- 2H-WSe₂, silver on the tungsten site (AgW): DD-RSH-CAM (remark: a lower state may be missing) FWHM at 300 K of the luminescence from electron capture by a centre of charge 0 0.18 eV
- diamond (C), tungsten in an interstitial position (Wᵢ), neutral, 1e20 defects/cm³: HSE06 (partly with r2SCAN force constants) + T-matrix and Boltzmann transport (remark: the same calculation in r2SCAN missed its lab check; from a small supercell, whose images affect the defect strongly) lattice thermal conductivity (LTC) at T = 200 K 448 W/m·K, lattice thermal conductivity (LTC) at T = 400 K 357 W/m·K, lattice thermal conductivity (LTC) at T = 600 K 341 W/m·K
- vacancy-compensated Y-doped Pca2₁ HfO₂, Y on 12.5% of cation sites and vacancies on 3.12% of O sites, (001) film at 0% biaxial strain, one quasi-random Hf28Y4O62 cell, single domain, axis 1 the long one and 3 along the polarization as counted from fluorite: r2SCAN+rVV10 (remark: not checked against measurements) elastic constant C44 81 GPa, elastic constant C55 65 GPa, elastic constant C66 108 GPa
- bare monoclinic ZrO2(001), surface O atom (bonded to 4 Zr; 2.0 Å below the surface's top heavy atom; one of 4 alike): r2SCAN+rVV10 (remark: the surface is metastable, as it has a lower form) d_min(O–Zr) 2.07 Å, d_max(O–Zr) 2.47 Å
- gaseous Ti(vinyl)(OMe)3, name: trimethoxo(vinyl)titanium: ωB97M-V without VV10//ωB97X-D3(BJ) (remark: not checked against measurements) isotropic static electronic polarizability 17.9 Å^3
- bare Rh(111), N atom (in C2H6NSi; bonded to 2 C and Si) of reacted SiH3(NMe2) (split into C2H6NSi (on Rh) and 3 × H (on Rh)), coverage 1.01 per nm²: r2SCAN ΔSCF on r2SCAN+rVV10 geometries (remark: its lab check passed, but had no case like this; other products may be lower) BE(N 1s) relative to the Fermi edge with single-line experimental calibration 398.31 eV
- bare TiN (100) substrate, surface Ti atom (bonded to 5 N, and to O of the adsorbate; 0.1 Å above the adsorbate-free surface's top heavy atom; one of 2 alike) beside the adsorbed product of the step MoO2Cl* → MoO2* + Cl* (earlier: MoO2Cl2 dissociates at its bond to Cl), coverage 0.86 per nm²: r2SCAN ΔSCF on r2SCAN+rVV10 geometries (remark: its lab check passed, but had no case like this; its calibration, in a metal, may not carry over; the product may have lower forms) BE(Ti 2p3/2) relative to the Fermi edge with single-line experimental calibration 455.20 eV
- OH-terminated amorphous HfO₂ (6.7 OH nm⁻²), reaction O-[C6H11]* + Ru(EtCp)2 → O-Ru(EtCp)* + [C6H11]EtCp (Ru(EtCp)2 = bis(ethylcyclopentadienyl)ruthenium) at a full inhibitor layer of 3-hexyne (bound by hexyne + H* → C6H11*; 2.5 per nm²), 1.19 nm² cell, gas at 10 Pa: transition-state theory on r2SCAN+rVV10 (remark: not checked against measurements; an unconfirmed saddle; one patch of a glass that a learned potential made; with estimated vibrations) log10 of the pre-exponential factor for the reaction from the adsorbed state in s⁻¹ at 250 °C 12.5, log10 k_fwd (k_fwd in s⁻¹, adsorbed reactant) at 250 °C -22.1
- zircon-type HfSiO₄, diffusion of interstitial hydrogen, path: the lowest for long-range travel, charge -1: HSE06 (remark: not checked against measurements) migration energy barrier 0.44 eV, activation volume for migration (positive when the barrier increases with pressure) -0.7 Å^3, rate of change of the diffusion barrier with equibiaxial tensile strain in the (001) plane -8 meV/%, change in migration barrier per unit tensile strain, uniaxial stress along [100] -4 meV/%
- amorphous In-Ga-Zn-O (In:Ga:Zn = 4:1:1), In atom (with a share of the trapped electrons; neighbours O at 2.11, 2.15, 2.17 and 2.31 Å; nearest metal In at 2.97 Å; 2.84 Å from the defect) at interstitial H (charge -1; as a hydroxyl; nearest metals In at 2.4 Å, Zn at 2.6 Å, In at 2.8 Å, In at 2.8 Å and In at 3.1 Å): LAK on r2SCAN geometries (remark: such values missed their lab check, which had only other elements; a learned potential made the glass; metals trap two of the electrons, and in HSE06 such forms are almost never as stable as charge +1; includes a lasting rearrangement of the glass) ¹¹⁵In C_Q 287 MHz, quadrupole asymmetry parameter η 0.28
- interstitial H in amorphous Ga-Zn oxide (Ga:Zn = 5:1), 174-atom sample no. 1: r2SCAN + transition-state theory (remark: a learned potential made the glass; the activation energy is too high, to judge by measurements) log10 of the defect diffusion coefficient in cm²/s for charge state +1 at 100 °C -19.4, log10 of the defect diffusion coefficient in cm²/s for charge state +1 at 200 °C -15.7, log10 of the defect diffusion coefficient in cm²/s for charge state +1 at 300 °C -13.2, log10 of the defect diffusion coefficient in cm²/s for charge state +1 at 400 °C -11.5
- Si-C bond-breaking step in the wet etch of Si(OSiH₃)₃-CH₃ (cluster model of an organosilicate low-k dielectric) by aqueous OH⁻ with N(CH₃)₄⁺, 3 further explicit waters, etchant at 1 mol/L, its parts already together, associative path: LC-ωPBE-D3(BJ)/SMD//B3LYP-D4 (remark: this method missed its lab check; the change with temperature is unreliable) base-10 logarithm of the per-bond Eyring rate in s⁻¹ at 80 °C and a pre-associated etchant concentration of 1 mol L⁻¹ -9.2
- reaction Zn(dmap)* → Zn* + dmap* on Cu(111), dmap: 1-dimethylamino-2-propoxide: r2SCAN+rVV10//rev-vdW-DF2 (remark: this method puts whole depositions too far uphill) ΔE of reaction with adsorbates at infinite separation 0.27 eV
- SiGe (F-43m) with Sb on 3.7% of the Si sites (8.7×10²⁰ cm⁻³), ordered alloy, periodic array of neutral dopants, at the undoped r2SCAN lattice, no spin-orbit coupling: r2SCAN (remark: not checked against measurements) conduction valley offset ΔEL from the band edge (undoped host) 0.421 eV, L-valley energy shift with respect to the CB edge due to doping -0.003 eV
- amorphous InGaZnO4 of low density (5.53 g/cm³), O atom (bonded to 1 In, 1 Ga and 2 Zn; 2.87 Å from the defect) at an O vacancy holding one H (charge +1; as H on metal; the missing O was bonded to 2 In and 1 Ga; nearest metals Ga at 2.0 Å, In at 2.1 Å, In at 2.7 Å, Ga at 3.0 Å and Zn at 3.3 Å): HSE06 on r2SCAN geometries (remark: such values missed their lab check; a learned potential made the glass; the sign means little, as η is near 1) electric quadrupole coupling constant C_Q of the O-17 nucleus 3.17 MHz
- Cu₂O(100) surface bearing 5.6 bridging OH groups per nm², representing the native oxide of copper, reaction Ru(dmpd)2 → C14H21Ru* + H* (by C-H scission; Ru(dmpd)2 = bis(2,4-dimethylpentadienyl)ruthenium), 1.43 nm² cell, gas at 10 Pa: transition-state theory on r2SCAN+rVV10 (remark: this method missed its lab check on sticking probabilities; a by-product's leaving isn't counted; the product can fall back, so it assumes a further step that takes 1 s; with estimated vibrations) log10 of the net rate per site in s⁻¹ at 150 °C, ignoring competing reactions -16.9, log10 of the net rate per site in s⁻¹ at 250 °C, ignoring competing reactions -16.3, log10 of the net rate per site in s⁻¹ at 350 °C, ignoring competing reactions -15.9, log10 of the net rate per site in s⁻¹ at 450 °C, ignoring competing reactions -15.6
- pristine α-Al₂O₃(0001), Cl atom (bonded to Al of the surface; Cl-surface Al 2.12 Å) of the adsorbed product of the step HfCl3* → HfCl2* + Cl* (earlier: HfCl4 dissociates at its bond to Cl), coverage 0.73 per nm²: r2SCAN on r2SCAN+rVV10 geometries (remark: the product may have lower forms) atoms-in-molecules (AIM) charge on Cl in the ground state -0.83 e, q_Bader(Cl) with the core hole (hole charge included) 0.04 e, change in adsorbate Bader electron population from the ground state to the core-hole state (overestimates electron transfer) 0.14
- the reaction cyclo[CCCH2CH2CH(O)CHCH2CH2]* + O* → cyclo[CCCH2CH2CCH(O)CH2CH2]* + OH* on Ir(211): RPBE//rev-vdW-DF2 (remark: a lower path, on which other bonds change too, may exist; a much lower path may exist) barrier height from the separately adsorbed reactants 2.47 eV
- substitutional fluorine impurity (F_O) in amorphous In-Ga-Zn-O of composition In:Ga:Zn = 1:1:2, at an O site originally bonded to Ga at 1.92 Å, Zn at 1.94 Å, Zn at 2.03 Å, In at 2.20 Å: HISS (remark: a learned potential made the glass; not checked against measurements; one site in one model; the ion has left its site, so it's more like an interstitial near a neutral vacancy; includes a lasting rearrangement of the glass) (+1/-1) defect level below the bottom of the conduction band -0.53 eV
- H loss from adsorbed H₂O to give OH* and H* on the Al/Ni termination of NiAl(110) after preadsorption of 10.7 O atoms nm⁻², 0.94 nm² cell: harmonic transition-state theory on optB88-vdW//rev-vdW-DF2 (remark: the same calculation in rev-vdW-DF2 missed its lab check on clean surfaces' barriers; the surface itself rearranges; an adsorbed state may be short-lived; the barrier may be too high, as the path starts above the reactants' lowest state) log10 of the backward rate constant in site⁻¹ s⁻¹ at 300 °C and unit coverages 0.2
- the gas-phase dissociative electron attachment e⁻ + HfCpMe2 → HfCpMe⁻ + CH3: r2SCAN-D4//ωB97X-D3(BJ) (remark: not checked against measurements) thermodynamic threshold (T = 0 K) 2.60 eV
- amorphous In-Ga-Zn-O (In:Ga:Zn = 2:1:1), Zn atom (bonded to 4 O; 3.43 Å from the defect) at an O vacancy (charge +2; the missing O was bonded to 3 In and 1 Zn; nearest metals In at 2.2 Å, In at 2.6 Å, Zn at 2.7 Å, In at 2.7 Å and In at 3.3 Å): r2SCAN (remark: not checked against measurements; a learned potential made the glass; includes a lasting rearrangement of the glass; without the cell's charged background, about 0.2 eV higher per unit of positive charge; with the core hole its sign may differ) initial-state Zn 1s core-level shift (CLS) from the mean Zn binding energy in the defect-free film -0.11 eV, Zn 1s binding energy shift without final-state effects, relative to the same atom in the absence of the defect 0.27 eV
- perovskite SrTiO₃ supercell of 8 formula units with 1 Ti replaced by Y and 1 H added interstitially, lowest arrangement found, stress-free, space group P1, pseudocubic axes a ≤ b ≤ c, single domain at 0 K and fixed strain: LDA (remark: the same calculation in r2SCAN+rVV10 missed its lab check; the cell is polar, so this may be a frozen ferroelectric's response; omits the quantum motion that keeps real SrTiO3 non-polar) directionally averaged static relative permittivity εr 63.3, εs along a 67.1, static relative permittivity along the b axis 77.9, static dielectric constant along c 44.9
- Si(100)-2×1 with the dangling bond of every dimer atom saturated by one H, etch step (*Si)2(*SiH)SiBr + HF(g) → (*Si)2SiBrF + *SiH2 (HF breaking the Si-Si dimer bond), 1.18 nm² cell: transition-state theory on HSE06-D3(BJ)//r2SCAN+rVV10 with a ωB97M-V cluster correction (remark: r2SCAN+rVV10 missed its lab check on barriers) log₁₀[r(1 Torr, 25 °C)/s⁻¹] for reaction from the gas phase (r per free site) -22.2, log₁₀[r(1 Torr, 250 °C)/s⁻¹] for reaction from the gas phase (r per free site) -11.3, log₁₀[r(1 Torr, 600 °C)/s⁻¹] for reaction from the gas phase (r per free site) -5.4, log₁₀ of the surface reaction rate constant k (s⁻¹) from the adsorbed state at 25 °C -16.9, log₁₀ of the surface reaction rate constant k (s⁻¹) from the adsorbed state at 250 °C -4.3